DFT results

Q: What does r2SCAN meta-GGA give for N2OSi2 (Pnma, orthorhombic)?
A: The ρ is 2.63 g cm⁻³, the signed distance to the hull of all other phases (positive above) is 49 meV atom⁻¹ and the E_coh is 6.13 eV atom⁻¹.
As measured, N2OSi2 (orthorhombic, Cmc21) has a density of 2.81 g/cm³ (theoretical (full) density).